crystal & space group & system & functional & remark & isotropic ¹¹B hyperfine coupling a [MHz] & axial ¹¹B hyperfine coupling b (A∥ = a + 2b) [MHz] \\
\hline
h-BN & P63/mmc & Be on B's site next to a vacancy of N, at the measured lattice, charge +1, spin 1/2, about Cs symmetry, nucleus: B with 3 N at 1.43 to 1.48 Å, 2.38 Å from the atom with the most spin, mean of 2 alike & r2SCAN on HSE06 geometries & this charge is never the stable one; in a test radical the isotropic part was over 25% off the all-electron value & 11.4 & 1.47 \\